Computed values

C6H14Cl2MnN2O4 [P21] / r²SCAN+rVV10 / stiffness coefficient c44 6.6 GPa / stiffness coefficient c55 9.7 GPa / stiffness coefficient c66 9.5 GPa / stiffness coefficient c15 3.8 GPa / stiffness coefficient c25 1.2 GPa / stiffness coefficient c35 1.8 GPa
Sr2LaBiO6 [C2/m] / DFT-r2SCAN / stiffness coefficient c46 -9.6 GPa
C4H16Fe3N4Se4 [C2/c] / r²SCAN+rVV10 / stiffness coefficient c46 -2.9 GPa
Hf2CrAl3 [P63/mmc] / DFT-r2SCAN / stiffness coefficient c11 246 GPa / stiffness coefficient c12 57.2 GPa / stiffness coefficient c13 64.0 GPa / stiffness coefficient c33 248 GPa / stiffness coefficient c44 106 GPa
AgAsF6 [P-31c] / DFT-r2SCAN / stiffness coefficient c11 24.7 GPa / stiffness coefficient c12 11.7 GPa / stiffness coefficient c13 11.5 GPa / stiffness coefficient c33 27.4 GPa / stiffness coefficient c44 9.2 GPa / stiffness coefficient c15 -6.3 GPa
V4Ni2P3 [Amm2] / DFT-r2SCAN / stiffness coefficient c11 271 GPa / stiffness coefficient c12 133 GPa / stiffness coefficient c13 130 GPa / stiffness coefficient c22 321 GPa / stiffness coefficient c23 139 GPa / stiffness coefficient c33 356 GPa
Sr2CaPd7B2 [R-3m] / DFT-r2SCAN / stiffness coefficient c11 184 GPa / stiffness coefficient c12 82.1 GPa / stiffness coefficient c13 54.4 GPa / stiffness coefficient c33 176 GPa / stiffness coefficient c44 32.2 GPa / stiffness coefficient c14 6.3 GPa
Cs2CoO3 [Cmce] / r²SCAN+U / stiffness coefficient c11 94.0 GPa / stiffness coefficient c12 16.4 GPa / stiffness coefficient c13 19.1 GPa / stiffness coefficient c22 45.4 GPa / stiffness coefficient c23 18.3 GPa / stiffness coefficient c33 48.5 GPa
C12H12N2S2 [P21] / r²SCAN+rVV10 / stiffness coefficient c44 5.2 GPa / stiffness coefficient c55 7.5 GPa / stiffness coefficient c66 3.5 GPa / stiffness coefficient c15 2.6 GPa / stiffness coefficient c25 0.5 GPa / stiffness coefficient c35 6.2 GPa
TlNdSe2 [R-3m] / r²SCAN+rVV10 / stiffness coefficient c11 77.7 GPa / stiffness coefficient c12 22.6 GPa / stiffness coefficient c13 29.7 GPa / stiffness coefficient c33 68.1 GPa / stiffness coefficient c44 29.1 GPa / stiffness coefficient c14 12.0 GPa
ScNbO4 [C2/m] / DFT-r2SCAN / stiffness coefficient c11 258 GPa / stiffness coefficient c12 128 GPa / stiffness coefficient c13 101 GPa / stiffness coefficient c22 324 GPa / stiffness coefficient c23 81.5 GPa / stiffness coefficient c33 299 GPa
Cu10Te4S13 [Cm] / DFT-r2SCAN / stiffness coefficient c46 -1.8 GPa
Co4Ni7Ir [P-1] / DFT-r2SCAN / stiffness coefficient c44 107 GPa / stiffness coefficient c55 83.7 GPa / stiffness coefficient c66 132 GPa / stiffness coefficient c14 -0.2 GPa / stiffness coefficient c15 -37.8 GPa / stiffness coefficient c16 -2.9 GPa
NiV(PO4)2 [P21/m] / r²SCAN+U / stiffness coefficient c44 58.2 GPa / stiffness coefficient c55 56.7 GPa / stiffness coefficient c66 49.8 GPa / stiffness coefficient c15 5.3 GPa / stiffness coefficient c25 -3.3 GPa / stiffness coefficient c35 18.1 GPa
C18H24K2O8S2 [P-1] / r²SCAN+rVV10 / stiffness coefficient c11 23.4 GPa / stiffness coefficient c12 9.6 GPa / stiffness coefficient c13 8.7 GPa / stiffness coefficient c22 34.4 GPa / stiffness coefficient c23 18.2 GPa / stiffness coefficient c33 40.6 GPa
Rb2Li14Pb3O14 [Immm] / DFT-r2SCAN / stiffness coefficient c44 42.3 GPa / stiffness coefficient c55 57.2 GPa / stiffness coefficient c66 38.1 GPa
InSbTe4 [C2/m] / r²SCAN+rVV10 / stiffness coefficient c46 -8.6 GPa
Sr5Mo2N7 [P-1] / DFT-r2SCAN / stiffness coefficient c11 135 GPa / stiffness coefficient c12 46.7 GPa / stiffness coefficient c13 50.7 GPa / stiffness coefficient c22 128 GPa / stiffness coefficient c23 47.6 GPa / stiffness coefficient c33 127 GPa
Nd(ClO4)3 [P63/m] / DFT-r2SCAN / stiffness coefficient c11 37.1 GPa / stiffness coefficient c12 16.8 GPa / stiffness coefficient c13 29.1 GPa / stiffness coefficient c33 83.6 GPa / stiffness coefficient c44 25.4 GPa
TiV2Te6 [C2/m] / r²SCAN+rVV10 / stiffness coefficient c44 18.1 GPa / stiffness coefficient c55 14.6 GPa / stiffness coefficient c66 21.4 GPa / stiffness coefficient c15 1.6 GPa / stiffness coefficient c25 5.9 GPa / stiffness coefficient c35 8.7 GPa
Zr2Mn5B4 [Fmmm] / DFT-r2SCAN / stiffness coefficient c44 138 GPa / stiffness coefficient c55 83.4 GPa / stiffness coefficient c66 132 GPa
Li(N2H4)(BH4) [Cc] / r²SCAN+rVV10 / stiffness coefficient c11 34.7 GPa / stiffness coefficient c12 8.0 GPa / stiffness coefficient c13 12.6 GPa / stiffness coefficient c22 28.4 GPa / stiffness coefficient c23 13.3 GPa / stiffness coefficient c33 22.6 GPa
La2Cu2Ag [P4/mbm] / DFT-r2SCAN / stiffness coefficient c11 65.9 GPa / stiffness coefficient c12 56.4 GPa / stiffness coefficient c13 53.3 GPa / stiffness coefficient c33 85.2 GPa / stiffness coefficient c44 20.7 GPa / stiffness coefficient c66 20.5 GPa
CuMn3(PO4)4 [Pm] / r²SCAN+U / stiffness coefficient c11 134 GPa / stiffness coefficient c12 11.6 GPa / stiffness coefficient c13 41.3 GPa / stiffness coefficient c22 175 GPa / stiffness coefficient c23 -0.2 GPa / stiffness coefficient c33 163 GPa